Crystal; Symmetry; Case; Functional; Remark; Result
Nb2ZrN3; P2/m; lattice parameters set to Hf2ZrN3 values; DFT (r2SCAN); -; "mean distance to the nearest neighbour 2.244 Å; mean distance from the Nb site to its 6 nearest neighbours 2.265 Å"
GeSi11; C222; -; DFT (r2SCAN); -; formation energy 0.4 eV/atom
HfZr2SiO8; C2/m; -2% [100] uniaxial strain; DFT (PBEsol); without LO-TO splitting; highest zone-center phonon 814 cm-1
Tb4Mn7Bi6; Im-3m; -; DFT (PBE); -; volume 23 Å³/atom
Co3Cu2; Immm; -; MACE-MPA-0 (machine-learned potential); -; lowest optical phonon at the zone centre (negative if imaginary) 100.6 cm⁻¹
Pb2SSe; -; freestanding sheet; DFT (LDA); -; mean in-plane Young's modulus of the sheet 43.00 N/m
InAlGe; P63/mmc; -; DFT (PBE); doubtful: it relaxed to a cell whose proportions differ from the given one's by over 8%; density of states within about 0.2 eV of the Fermi level 0.417 states/eV per atom
ScBi2S4I; P4/mmm; -; optB86b-vdW; -; volume 33 Å³/atom